ScPd3Ge (P21/m, no. 11)
functional: r2SCAN
magnetization M: 0.0 μB/atom

SrAg5Bi3 (P4/nmm, no. 129)
functional: r2SCAN
magnetization M: 0.0 μB/atom

Ir3Si2 (P-3m1, no. 164)
functional: r2SCAN
magnetization M: 0.0 μB/atom

Sr3Y2Ge3O12 garnet
functional: r2SCAN
magnetization M: 0.0 μB/atom

InMo3O3 (C2/m, no. 12)
functional: r2SCAN
magnetization M: 0.0 μB/atom

rhodium vanadate (Pnc2, no. 30)
functional: SCAN
magnetization M: 0.0 μB/atom

NaMn6N9 (P-62m)
functional: r2SCAN
magnetization M: 0.0 μB/atom

ZnBe2Te3 (Cc, no. 9)
functional: r²SCAN+rVV10
magnetization M: 0.0 μB/atom

Co2PdZn2 (I4/mmm, no. 139)
functional: r2SCAN
remark: the magnetic order is undecided
magnetization M: 0.7 μB/atom

CaCuZnMnSe4 (Cm)
functional: r2SCAN
magnetization M: 0.0 μB/atom

HfMoCl8 (P2, no. 3)
functional: r²SCAN+U+rVV10
magnetization M: 0.0 μB/atom

Hf2TeO6 (P-1, no. 2)
functional: r²SCAN+rVV10
magnetization M: 0.0 μB/atom